DFT results

Within PBEsol on HSE06 geometries, a Zr–Hf defect pair (Zr_Al–Hf_Al) in wurtzite AlN (charge 0, spin 1, about Cs symmetry, nucleus: Al with 4 N at 1.85 to 1.89 Å, 3.23 Å from the atom with the most spin, mean of 2 alike) (remark: the ground state is unsure) is found to have an e²qQ/h of ²⁷Al of 2.41 MHz and a N↑ − N↓ in the atom's Voronoi cell of 0.010 electrons.

The Ni interstitial (Ni_i) in alpha-Al2O3 (space group No. 167) (charge -1, spin 1/2, about C1 symmetry, nucleus: Al with 6 O at 1.91 to 2.01 Å and 1 Ni at 2.22 Å, 2.22 Å from the atom with the most spin) was studied in PBEsol on HSE06 geometries (remark: this charge is never the stable one), where its e²qQ/h of ²⁷Al equals -6.51 MHz and its N↑ − N↓ in the atom's Voronoi cell equals 0.041 electrons.

A Ta–Al defect pair (Ta_Zr–Al_Zr) in monoclinic ZrO2 (charge +1, spin 1/2, about C1 symmetry, nucleus: Al with 6 O at 1.85 to 2.07 Å, part of the defect, 2.07 Å from the atom with the most spin) was studied in r²SCAN on HSE06 geometries (remark: a lower, rearranged state exists; the sign means little, as η is near 1), where its e²qQ/h of ²⁷Al equals -5.51 MHz.

Within HSE06, a Sc–Al defect pair (Sc_Hf–Al_Hf) in monoclinic HfO2 (charge -1, spin 1/2, about C1 symmetry, nucleus: Al with 6 O at 1.84 to 2.18 Å, part of the defect, 1.87 Å from the atom with the most spin) (remark: this charge is never the stable one) is found to have an e²qQ/h of ²⁷Al of -4.33 MHz, a quadrupole asymmetry parameter of 0.31, a N↑ − N↓ in the atom's Voronoi cell of -0.005 electrons, an integrated s spin density inside the atomic PAW sphere of -0.002 electrons, a spin-up minus spin-down p occupation in the atom's PAW sphere of -0.003 electrons and a d-orbital spin population in the atom's PAW sphere of -0.001 electrons.